| crystal | case | theory | calculated E_gap (thin slab, incl. surface states, before reaction) [eV] | E_HOMO (slab, before reaction, vs. vacuum) [eV] | pre-reaction lowest unoccupied energy level of the slab with respect to vacuum [eV] | calculated band gap of the thin slab at the transition state, including surface states [eV] | calculated gap between the highest occupied and lowest unoccupied levels of the thin slab with adsorbed products, including surface states [eV] |
|---|---|---|---|---|---|---|---|
| (101)-oriented SiO2 in the alpha-cristobalite phase with 4.9 surface F atoms per nm² | etch step (*O)2SiF2 + COF2(g) → (*O)SiF3 + *OCOF (COF2 breaking the Si-O back bond; once the site has reacted with 1 HF), computational cell spanning 1.63 nm² in the surface plane | HSE06-D3(BJ)//r2SCAN+rVV10 | 8.18 | -10.2 | -2.02 | 8.15 | 7.96 |